Calculated properties

compound  symmetry  theory  remark  lowest optical phonon at the zone centre (negative if imaginary) [cm⁻¹]
Pt5Zn4Ga  P4/mmm  PET-MAD-S 1.6 (machine-learned potential)  -  36.81
CdVI₄  C2/m  rVV10  -  49.00
NbV2C  Cmcm  PET-OMAD-S (machine-learned potential)  -  168.8
Ru3GaAl2  Cmmm  SevenNet-0 (machine-learned potential)  -  68.77
Ti4AuGaC2  P-6m2  MACE-MPA-0 (machine-learned potential)  -  60.87
CuBSSe  Cc  DFT (PBEsol)  -  86.77
silver metaborate  I4̄2d  SevenNet-l3i5 (machine-learned potential)  -  98.29
AlCo₃Zr₂  P6₃/mmc  EAM (force field)  -  75.00
Ga₅HfMg₂  I4/mmm  DFT (PBEsol)  -  82.50
ZnRh₂  I4/mmm  PET-OMAD-S (machine-learned potential)  -  149.2
Ni₂Fe₂Mn  P4/mmm  MEAM (force field)  doubtful: it relaxed to a cell whose proportions differ from the given one's by over 8%  48.76
CuAuPd₄  P4/mmm  PET-OMat-S (machine-learned potential)  -  60.89
Mg2TiAu3  P4/mmm  MACE-MPA-0 (machine-learned potential)  -  53.07
PtCaSiGe₂  I4mm  PET-MAD-S 1.6 (machine-learned potential)  -  106.7
Mo₂TiSiC₄  P3m1  PET-OMAD-S (machine-learned potential)  doubtful: it relaxed to a cell whose proportions differ from the given one's by over 8%  67.04
ordered NiGa₀.₈Al₀.₂  P4/mmm  MACE-MPA-0 (machine-learned potential)  -  68.40
Hf₂N₂Se  P6₃/mmc  PET-OMat-S (machine-learned potential)  -  52.13
MgTiZn  P4/nmm  PET-MAD-S 1.6 (machine-learned potential)  -  106.2
Ni₆VGe₆  P6/mmm  PET-OMat-S (machine-learned potential)  -  -63.27
Ni₃La₃Ge₂  Cmcm  MACE-MPA-0 (machine-learned potential)  -  25.54
Mg3Zn3S5Se  Cm  PET-OMat-S (machine-learned potential)  -  69.58
Sn₂YMg  I4/mmm  MACE-MPA-0 (machine-learned potential)  -  76.12
Ir₆Nb₇  R3̄m  PET-OMAD-S (machine-learned potential)  -  21.91
RuPdZnGa  F-43m  DFT (PBEsol)  -  180.1
CuAlSSe  Cc  PET-OMat-S (machine-learned potential)  -  65.80
HgCd₂SeTe₂  Cmc2₁  Stillinger-Weber (force field)  -  50.24
CoRh₂Ru  R3̄m  DFT (PBEsol)  -  100.4
W₃S₄Te₂  Cm  SevenNet-0+D3(BJ) (machine-learned potential)  -  51.82
BaZn2AlGe  I4mm  MACE-MPA-0 (machine-learned potential)  -  54.16
RuNbGe  P6̄m2  PET-MAD-S 1.6 (machine-learned potential)  -  77.60
BaSrPtO3  C2/m  MACE-MPA-0 (machine-learned potential)  -  69.56
Al₂Cu₃Ti  P6₃/mmc  PET-OMAD-S (machine-learned potential)  -  62.92